Simulation summary

1. MgHfTi2C2 (space group No. 194): r2SCAN formation energy per atom -0.72 eV atom⁻¹
2. SrZr2VN5 (space group No. 14): r2SCAN formation energy per atom -1.57 eV atom⁻¹
3. Pt3Zn5Sn2 (space group No. 187): r2SCAN formation energy per atom -0.47 eV atom⁻¹
4. AgCuBr2 (space group No. 115): r2SCAN formation energy per atom -0.37 eV atom⁻¹
5. Ni3Pd13Te2 (space group No. 12): r2SCAN formation energy per atom -0.11 eV atom⁻¹
6. VCoP (space group No. 62): r2SCAN formation energy per atom -0.84 eV atom⁻¹
7. Ba3Zn3N4 (space group No. 189): r2SCAN formation energy per atom -0.23 eV atom⁻¹
8. YMo4N5 (space group Pbcm), no spin: r2SCAN formation energy per atom -0.83 eV atom⁻¹